Simulation summary

[LAK on r²SCAN geometries] amorphous In-Zn oxide (In:Zn = 2:1), Zn atom (bonded to 5 O at 1.92 to 2.27 Å), defect-free, quenched sample 4 (remark: such values missed their lab check; a learned potential made the glass): ⁶⁷Zn quadrupole coupling constant (C_Q) = -25.4 MHz
[LAK on r²SCAN geometries] amorphous In-Zn oxide (In:Zn = 1:2), Zn atom (bonded to 4 O at 1.95 to 2.03 Å) (the higher in coupling of 2 such), defect-free, quenched sample 3 (remark: such values missed their lab check; a learned potential made the glass): ⁶⁷Zn quadrupole coupling constant (C_Q) = 17.6 MHz
[DFT (r2SCAN)] amorphous In-Ga-Zn oxide (In:Ga:Zn = 2:1:3), Zn atom (bonded to 5 O; 3.04 Å from the defect) at interstitial H (charge -1; as H on metal; nearest metals Zn at 1.7 Å, Zn at 1.7 Å, Zn at 2.6 Å, Zn at 2.7 Å and Zn at 3.0 Å) (remark: such values missed their lab check; a learned potential made the glass; usually not the lowest form at this charge; includes a lasting rearrangement of the glass): ⁶⁷Zn quadrupole coupling constant (C_Q) = -10.5 MHz, quadrupolar asymmetry parameter ηQ = 0.48
[DFT (r2SCAN)] a-In–Ga–Zn–O with cation ratio In:Ga:Zn = 1:3:6, Zn atom (bonded to 4 O; 3.47 Å from the defect) at an O vacancy holding one H (charge -1; as H on metal; the missing O was bonded to 1 Ga and 3 Zn; nearest metals Zn at 1.5 Å, Ga at 1.7 Å, Zn at 2.0 Å, Zn at 2.3 Å and Ga at 3.4 Å) (remark: such values missed their lab check; a learned potential made the glass; metals trap two of the electrons, and in HSE06 such forms are almost never as stable as charge +1): ⁶⁷Zn quadrupole coupling constant (C_Q) = 16.0 MHz, quadrupolar asymmetry parameter ηQ = 0.59
[LAK on r²SCAN geometries] a-In–Ga–Zn–O with cation ratio In:Ga:Zn = 5:1:3, Zn atom (bonded to 4 O; 4.00 Å from the defect) at an O vacancy holding one H (charge +1; as H on metal; the missing O was bonded to 3 In and 1 Zn; nearest metals Zn at 1.9 Å, In at 2.1 Å, In at 2.2 Å, In at 2.8 Å and Zn at 3.0 Å) (remark: such values missed their lab check; a learned potential made the glass): ⁶⁷Zn quadrupole coupling constant (C_Q) = 33.2 MHz
[LAK on r²SCAN geometries] a-In–Ga–Zn–O with cation ratio In:Ga:Zn = 1:4:1, Zn atom (bonded to 5 O; 3.93 Å from the defect) at interstitial H (charge -1; as H on metal; nearest metals In at 1.9 Å, In at 2.1 Å, Ga at 2.8 Å, In at 3.0 Å and Ga at 3.0 Å) (remark: such values missed their lab check; a learned potential made the glass; usually not the lowest form at this charge): ⁶⁷Zn quadrupole coupling constant (C_Q) = -16.4 MHz
[DFT (r2SCAN)] a-In–Ga–Zn–O with cation ratio In:Ga:Zn = 10:1:1, Zn atom (neighbours O at 1.96, 2.04, 2.08, 2.22 and 2.26 Å; nearest metal In at 2.99 Å; 1.74 Å from the defect) at an O vacancy (charge +2; the missing O was bonded to 2 In and 1 Zn; nearest metals Zn at 1.7 Å, In at 2.5 Å, In at 2.6 Å, In at 3.4 Å and In at 3.5 Å) (remark: such values missed their lab check; a learned potential made the glass): ⁶⁷Zn quadrupole coupling constant (C_Q) = 22.4 MHz, quadrupolar asymmetry parameter ηQ = 0.72
[LAK on r²SCAN geometries] a-In–Ga–Zn–O with cation ratio In:Ga:Zn = 1:3:2, Zn atom (bonded to 5 O; 3.05 Å from the defect) at an O vacancy (charge +2; the missing O was bonded to 1 In and 2 Ga; nearest metals In at 2.2 Å, Ga at 2.4 Å, Ga at 2.8 Å, Ga at 2.9 Å and Zn at 3.0 Å) (remark: such values missed their lab check; a learned potential made the glass): ⁶⁷Zn quadrupole coupling constant (C_Q) = -18.3 MHz
[HSE06 on r²SCAN geometries] amorphous gallium zinc oxide with an atomic Ga:Zn ratio of 1:5, Zn atom (bonded to 4 O; 3.53 Å from the defect) at interstitial H (charge +1; as a hydroxyl; nearest metals Zn at 2.4 Å, Zn at 2.4 Å, Zn at 2.5 Å, Zn at 2.5 Å and Zn at 2.7 Å) (remark: such values missed their lab check; a learned potential made the glass): ⁶⁷Zn quadrupole coupling constant (C_Q) = 32.5 MHz
[HSE06 on r²SCAN geometries] a-In–Ga–Zn–O with cation ratio In:Ga:Zn = 5:1:6, Zn atom (bonded to 5 O; 2.40 Å from the defect) at an O vacancy (charge +2; the missing O was bonded to 2 In and 2 Zn; nearest metals Zn at 2.1 Å, In at 2.2 Å, In at 2.3 Å, Zn at 2.4 Å and Zn at 3.2 Å) (remark: such values missed their lab check; a learned potential made the glass; the sign means little, as η is near 1): ⁶⁷Zn quadrupole coupling constant (C_Q) = -19.4 MHz
[r²SCAN with semicore states] amorphous indium zinc oxide with an atomic In:Zn ratio of 1:5, Zn atom (bonded to 4 O at 1.93 to 2.05 Å), defect-free, melt-quenched sample 5 (remark: such values missed their lab check; a learned potential made the glass): ⁶⁷Zn quadrupole coupling constant (C_Q) = 14.3 MHz
[HSE06 on r²SCAN geometries] amorphous gallium zinc oxide with an atomic Ga:Zn ratio of 1:1, Zn atom (bonded to 3 O and 1 H; to 4 O without the defect; 1.69 Å from the defect) at interstitial H (charge -1; as H on metal; nearest metals Zn at 1.6 Å, Zn at 1.7 Å, Ga at 3.2 Å, Ga at 3.2 Å and Ga at 3.5 Å) (remark: such values missed their lab check; a learned potential made the glass; usually not the lowest form at this charge; includes a lasting rearrangement of the glass): ⁶⁷Zn quadrupole coupling constant (C_Q) = 10.8 MHz
[HSE06 on r²SCAN geometries] a-In–Ga–Zn–O with cation ratio In:Ga:Zn = 1:1:4, Zn atom (bonded to 4 O and 1 H; to 4 O without the defect; 1.71 Å from the defect) at an O vacancy with one H 2.9 Å away (charge -1; as H on metal; the missing O was bonded to 4 Zn; the metals nearest to the vacant site are Zn at 1.1 Å, Zn at 1.6 Å, Zn at 2.2 Å, Zn at 3.2 Å and Zn at 3.3 Å) (remark: such values missed their lab check; a learned potential made the glass; metals trap two of the electrons, and in HSE06 such forms are almost never as stable as charge +1; includes a lasting rearrangement of the glass): ⁶⁷Zn quadrupole coupling constant (C_Q) = 17.6 MHz
[r²SCAN with semicore states] amorphous gallium zinc oxide with an atomic Ga:Zn ratio of 1:2, Zn atom (bonded to 4 O at 1.84 to 2.17 Å), defect-free, melt-quenched sample 3 (remark: such values missed their lab check; a learned potential made the glass): ⁶⁷Zn quadrupole coupling constant (C_Q) = -29.8 MHz
[HSE06 on r²SCAN geometries] amorphous gallium zinc oxide with an atomic Ga:Zn ratio of 5:1, Zn atom (bonded to 5 O; 3.23 Å from the defect) at interstitial H (charge +1; as a hydroxyl; nearest metals Ga at 2.4 Å, Zn at 2.6 Å, Ga at 2.6 Å, Zn at 3.1 Å and Ga at 3.1 Å) (remark: such values missed their lab check; a learned potential made the glass; includes a lasting rearrangement of the glass): ⁶⁷Zn quadrupole coupling constant (C_Q) = -16.8 MHz
[DFT (r2SCAN)] amorphous In-Zn oxide (In:Zn = 1:3), Zn atom (bonded to 4 O; 3.27 Å from the defect) at an O vacancy (charge +2; the missing O was bonded to 4 Zn; nearest metals Zn at 1.8 Å, Zn at 1.9 Å, Zn at 2.0 Å, Zn at 2.1 Å and Zn at 3.0 Å) (remark: such values missed their lab check; a learned potential made the glass; the sign means little, as η is near 1): ⁶⁷Zn quadrupole coupling constant (C_Q) = -8.6 MHz, quadrupolar asymmetry parameter ηQ = 0.91
[DFT (r2SCAN)] a-In–Ga–Zn–O with cation ratio In:Ga:Zn = 4:1:1, Zn atom (bonded to 5 O; 3.37 Å from the defect) at an O vacancy holding two H (charge +2; as one H on metal and a hydroxyl; the missing O was bonded to 4 In; nearest metals In at 2.1 Å, In at 2.3 Å, In at 2.5 Å, In at 2.6 Å and Ga at 3.3 Å) (remark: such values missed their lab check; a learned potential made the glass): ⁶⁷Zn quadrupole coupling constant (C_Q) = -13.7 MHz, quadrupolar asymmetry parameter ηQ = 0.83
[DFT (r2SCAN)] amorphous indium zinc oxide with an atomic In:Zn ratio of 1:1, Zn atom (bonded to 4 O; 2.94 Å from the defect) at interstitial H (charge -1; as H on metal; nearest metals In at 1.8 Å, In at 2.7 Å, Zn at 2.9 Å, In at 2.9 Å and Zn at 3.5 Å) (remark: such values missed their lab check; a learned potential made the glass; the structure isn't a minimum in HSE06; usually not the lowest form at this charge): ⁶⁷Zn quadrupole coupling constant (C_Q) = 23.9 MHz, quadrupolar asymmetry parameter ηQ = 0.63
[HSE06 on r²SCAN geometries] a-In–Ga–Zn–O with cation ratio In:Ga:Zn = 3:2:1, Zn atom (bonded to 4 O; 2.70 Å from the defect) at interstitial H (charge -1; as H on metal; nearest metals Ga at 1.6 Å, In at 2.3 Å, Zn at 2.7 Å, In at 2.8 Å and In at 3.3 Å) (remark: such values missed their lab check; a learned potential made the glass; usually not the lowest form at this charge): ⁶⁷Zn quadrupole coupling constant (C_Q) = 26.3 MHz
[HSE06 on r²SCAN geometries] amorphous In-Ga-Zn oxide (In:Ga:Zn = 2:3:1), Zn atom (bonded to 5 O; 2.63 Å from the defect) at interstitial H (charge -1; as H on metal; nearest metals In at 1.8 Å, Ga at 1.9 Å, In at 2.5 Å, Zn at 2.6 Å and In at 3.2 Å) (remark: such values missed their lab check; a learned potential made the glass; usually not the lowest form at this charge): ⁶⁷Zn quadrupole coupling constant (C_Q) = -5.6 MHz
[HSE06 on r²SCAN geometries] amorphous gallium zinc oxide with an atomic Ga:Zn ratio of 2:1, Zn atom (bonded to 4 O; 3.75 Å from the defect) at an O vacancy (charge 0; the missing O was bonded to 2 Ga and 1 Zn; nearest metals Ga at 1.5 Å, Ga at 1.6 Å, Zn at 2.4 Å, Zn at 3.1 Å and Ga at 3.2 Å) (remark: such values missed their lab check; a learned potential made the glass): ⁶⁷Zn quadrupole coupling constant (C_Q) = -24.7 MHz
[HSE06 on r²SCAN geometries] a-In–Ga–Zn–O with cation ratio In:Ga:Zn = 2:1:2, Zn atom (neighbours O at 1.93, 1.96 and 2.05 Å; H at 1.64 Å; nearest metal In at 2.91 Å; 1.64 Å from the defect) at an O vacancy holding two H (charge 0; as two H on metals; the missing O was bonded to 3 In and 1 Zn; nearest metals In at 2.0 Å, Zn at 2.1 Å, In at 2.2 Å, In at 2.3 Å and Zn at 3.6 Å) (remark: such values missed their lab check; a learned potential made the glass): ⁶⁷Zn quadrupole coupling constant (C_Q) = 23.8 MHz, quadrupolar asymmetry parameter ηQ = 0.09
[HSE06 on r²SCAN geometries] a-In–Ga–Zn–O with cation ratio In:Ga:Zn = 1:2:1, Zn atom (bonded to 4 O; 3.93 Å from the defect) at an O vacancy holding one H (charge -1; as H on metal; the missing O was bonded to 2 In and 1 Ga; nearest metals Zn at 1.6 Å, Ga at 1.7 Å, In at 2.3 Å, In at 2.5 Å and In at 3.7 Å) (remark: such values missed their lab check; a learned potential made the glass; metals trap two of the electrons, and in HSE06 such forms are almost never as stable as charge +1): ⁶⁷Zn quadrupole coupling constant (C_Q) = 18.6 MHz
[LAK on r²SCAN geometries] a-In–Ga–Zn–O with cation ratio In:Ga:Zn = 3:1:1, Zn atom (bonded to 4 O; 2.66 Å from the defect) at an O vacancy (charge 0; the missing O was bonded to 1 In and 2 Ga; nearest metals In at 1.5 Å, Ga at 1.6 Å, Ga at 2.4 Å, Zn at 2.7 Å and In at 3.4 Å) (remark: such values missed their lab check; a learned potential made the glass): ⁶⁷Zn quadrupole coupling constant (C_Q) = -15.4 MHz